According to DFT-LDA, trigonal Na3LiS4 in P-3m1 (-2.4% (0001) biaxial strain) has an a-axis length of 4.191 Å, a c-axis lattice parameter of 9.689 Å, a density ρ of 2.301 g/cm^3, an average distance from each atom to its closest neighbor of 2.441 Å, a shortest center-to-vertex distance in the Na coordination polyhedron of 2.648 Å and a longest center-to-vertex distance in the Na coordination polyhedron of 2.817 Å.
According to MEAM (force field), Cu3Au-type Pt3Ni (+0.5% (001) biaxial strain) has a cell volume per atom of 14.1 Å³/atom.
According to DFT (PBEsol), akimotoite (magnesium metasilicate) in R-3 (pressurized to 2.5 GPa) has a computed minimum direct energy gap of 6.278 eV. Experimentally, MgSiO3 (enstatite, Pbca) at ambient pressure has a band gap of 8.8 eV (300 K, normal-incidence specular reflectance).
According to rev-vdW-DF2, monoclinic Pb4S2SeTe in Pm has an enthalpy of formation of -0.52 eV/atom.
According to GW (G0W0 from PBE), Ge3Si5 in P3m1 has a computed minimum direct energy gap of 1.162 eV.
According to revPBE+D3(BJ), trigonal InGaN2 in P3m1 (under uniaxial strain of +1.5% in the [1-100] direction) has a conduction-band effective mass of 0.06 m_0.
At the r2SCAN meta-GGA level, cubic CaSrSn2Se6 in Fm-3m shows a cell volume per atom of 29.1 Å³/atom.
At the PET-OMat-S (machine-learned potential) level, tetragonal CdHgS2 in P-4m2 shows a second-order elastic constant C44 of 25.39 GPa.
At the rev-vdW-DF2 level, WMoS2Se2 in P-6m2 shows a modulus of rigidity (Hill average) of 39.29 GPa, a Young's modulus (Voigt–Reuss–Hill average) of 95.68 GPa, a second-order elastic constant C11 of 210.8 GPa, a second-order elastic constant C12 of 47.85 GPa and a second-order elastic constant C13 of 12.20 GPa.
According to HSE06 hybrid DFT, rhombohedral Bi2RuFeO6 in R3 (+1% (0001) biaxial strain) (remark: doubtful) has a computed VBM–CBM gap of 0.00 eV.
At the DFT (PBEsol) level, trigonal Al3PAsSb in P3m1 shows an enthalpy of formation of -0.32 eV/atom.
According to SevenNet-l3i5 (machine-learned potential), trigonal Eu3STe2 in P-3m1 has a bulk modulus of 30 GPa.
At the PBE+D3 level, orthorhombic Al5NP4 in Imm2 (under uniaxial strain of -1.6% in the [010] direction) shows a conduction-band effective mass of 0.43 m_0.
According to SevenNet-0 (machine-learned potential), TaAsF in P3m1 (remark: doubtful: it includes the strain energy of another functional's geometry) has an enthalpy of formation of -1.04 eV/atom.
At the DFT (PBEsol) level, tetragonal EuPb3 in P4/mmm (applied [110]–[001] shear of +3.6%) shows an average distance from each atom to its closest neighbor of 3.380 Å, a shortest center-to-vertex distance in the Eu coordination polyhedron of 3.380 Å and a longest center-to-vertex distance in the Eu coordination polyhedron of 3.468 Å.
At the DFT (PBE) level, SnSiO4 in P21 (+1.6% biaxial strain in the (100) plane, other dimensions held) shows a computed VBM–CBM gap of 2.74 eV.